First-principles data

When B<sub>2</sub>PSb (P3m1, No. 156) is calculated with r²SCAN-L (remark: doubtful: it includes the strain energy of another functional's geometry), the E<sub>f</sub> is 0.1 eV per atom.

We ran DFT-r2SCAN on Ti<sub>6</sub>RhPd (Pm-3, No. 200) (lattice fixed to that of V<sub>6</sub>RhPd) and found that its nearest-neighbor distance averaged over all atoms is 2.451 angstrom and its average Ti-site bond length (14 nearest neighbors) is 2.767 angstrom.

When TaNbCo<sub>2</sub>Al<sub>4</sub> (P-4m2, No. 115) is calculated with PET-OMat-S (machine-learned potential), the volume is 15 Å^3/atom.

We ran PET-OMat-S (machine-learned potential) on Bi<sub>2</sub>SbS<sub>4</sub> (Imma, No. 74) and found that its volume is 27 Å^3/atom.

We ran mTASK on YSc2Pd3 (P4/mmm) (at 10 GPa) and found that its N(E) within ~0.2 eV of E<sub>F</sub> is 0.510 states/eV per atom.

We ran DFT-r2SCAN on VFe<sub>4</sub>AlSi<sub>2</sub> (R-3m, No. 166) (ordered, space group R-3m, 100% unlike pairs) and found that its unit-cell parameter a is 3.922 angstrom, its c-axis length is 19.25 angstrom, its ρ<sub>calc</sub> is 6.947 g/cm^3 and its nearest-neighbor distance averaged over all atoms is 2.387 angstrom.

When chalcopyrite LiInS2 (I-42d) is calculated with DFT-r2SCAN, the E<sub>f</sub> is -1.1 eV per atom.

We ran MS2 on PbSi<sub>5</sub>Ge<sub>6</sub> (P3m1, No. 156) and found that its N(E) within ~0.4 eV of E<sub>F</sub> is 0.140 states/eV per atom.